Calculated properties

(001)-oriented Zr4NaTe2Se6 surface (#12), slab: large / the study of adsorption in BEEF-vdW (on RPBE's structures) / standard deviation of the nitrogen adsorption energy over the BEEF-vdW ensemble 0.33 eV
(100)-oriented B19 RhMo surface (#51), slab: large / the study of adsorption in BEEF-vdW (on RPBE's structures) / standard deviation of the nitrogen adsorption energy over the BEEF-vdW ensemble 0.23 eV / standard deviation of the oxygen adsorption energy over the BEEF-vdW ensemble 0.20 eV / BEEF-vdW ensemble uncertainty in the adsorption energy difference between N and O 0.21 eV